{"formula": "F/Cu(111) with 27.3 F atoms nm⁻² adsorbed on the originally clean surface", "case": "reaction F(g) → F(surface), cell area 0.66 nm²", "xc": "rev-vdW-DF2//r2SCAN+rVV10", "remark": "r2SCAN+rVV10 missed its lab check; a rebuilt layer, which a real surface needn't reach; its electronic state is in doubt", "integral reaction energy at this coverage, averaged from zero coverage [eV]": -3.64}
{"formula": "S/Al(110) with 13.3 S atoms nm⁻² adsorbed on the originally clean surface", "case": "reaction S(g) → S(surface), cell area 0.90 nm²", "xc": "r2SCAN+rVV10", "remark": "this method missed its lab check; a rebuilt layer, which a real surface needn't reach", "integral reaction energy at this coverage, averaged from zero coverage [eV]": -5.12}